Simulation summary

BeMn3Te4 [P-4m2] by PBEsol+SOC (remark: not the ground state) -> magnetic moment per atom 1.9 μB per atom
Cs2KVI6 [Fm-3m] by TM -> magnetic moment per atom 0.2 μB per atom
Fe6Co [R-3m], at 1.5 GPa by DFT-LDA -> magnetic moment per atom 2.1 μB per atom
FeCo4Pt [F-43m] by DFT-LDA -> magnetic moment per atom 1.6 μB per atom
Fe2Ir4GaAl [P4/mmm] by PBEsol+SOC -> magnetic moment per atom 1.1 μB per atom
Ni2AuZn [P4/mmm], at 2.5 GPa by MVS -> magnetic moment per atom 0.2 μB per atom
Ag2MoBr6 [R-3] by rev-vdW-DF2 -> magnetic moment per atom 0.2 μB per atom
rosiaite-type NiSb2O6 [P-31m], at 6 GPa by optB88-vdW -> magnetic moment per atom 0.2 μB per atom
Fe5Ir4 [I4/mmm], +2.4% shear strain between [110] and [001] by hybrid DFT (HSE06) (remark: not the ground state) -> magnetic moment per atom 1.8 μB per atom
inverse Heusler Mn2CoSi [F-43m] by DFT-LDA -> magnetic moment per atom 0.7 μB per atom
Heusler PrAg2In by DFT (PBEsol) (remark: not the ground state) -> magnetic moment per atom 0.5 μB per atom
TiFeRhGe [F-43m], on the lattice of MnFeRhGe by DFT (r2SCAN) -> magnetic moment per atom 0.3 μB per atom
YMn3Ga9 [C2/m], +3% uniaxial strain along [001], other dimensions held by hybrid DFT (HSE06) -> magnetic moment per atom 0.7 μB per atom
RbFeI3 [P6_3/mmc], spins parallel by DFT (r2SCAN) -> magnetic moment per atom 0.8 μB per atom
MnCu4In [F-43m], spins tetrahedral by DFT-LDA -> magnetic moment per atom 0.0 μB per atom
TiFe2In [P4/mmm] by r²SCAN+rVV10 (remark: doubtful) -> magnetic moment per atom 1.0 μB per atom
Mn2Pb [P-62m] by DFT (r2SCAN) -> magnetic moment per atom 2.4 μB per atom
D023 MnPd3, -4.5% biaxial strain in the (001) plane, other dimensions held by DFT (r2SCAN) -> magnetic moment per atom 1.2 μB per atom
Co5Cu4Ge2Sb [P3m1] by DFT (r2SCAN) -> magnetic moment per atom 0.5 μB per atom
VO2 [Cmcm], +2.25% biaxial strain in the (001) plane, other dimensions held by hybrid DFT (HSE06) -> magnetic moment per atom 0.3 μB per atom
KTlRuF6 [F-43m] by SOGGA11 -> magnetic moment per atom 0.2 μB per atom
Ti6MoCo5 [Immm] by mBEEF -> magnetic moment per atom 0.3 μB per atom
Rb2CuBrCl2I [Amm2] by M08-SO (remark: not the ground state) -> magnetic moment per atom 0.1 μB per atom
Fe5Pt4Ni [P4/mmm], +1.5% uniaxial strain along [001] by rev-vdW-DF2 -> magnetic moment per atom 1.6 μB per atom
HfFePd6 [P4/mmm], -0.8% biaxial strain in the (001) plane by DFT (PBEsol) -> magnetic moment per atom 0.5 μB per atom
K2AgMnBr6 [C2/m], spins alternating (010) planes by DFT (r2SCAN) -> magnetic moment per atom 0.0 μB per atom
Ag2MnSeO6 [R3] by DFT (r2SCAN) -> magnetic moment per atom 0.3 μB per atom
TiAlO3 [Pnma], -1.5% uniaxial strain along [010] by DFT (PBEsol) -> magnetic moment per atom 0.2 μB per atom
Pb2Cu2Cr2TeS5 [Pm] by mBJ -> magnetic moment per atom 0.5 μB per atom
CeGa [Pm-3m] by DFT (PBEsol) (remark: doubtful) -> magnetic moment per atom 0.3 μB per atom
ScCr2Ge2 [I4/mmm], -0.5% biaxial strain in the (001) plane by HSEsol -> magnetic moment per atom 0.0 μB per atom
Rh3Co [Pm-3m] by DFT (PBEsol) -> magnetic moment per atom 0.7 μB per atom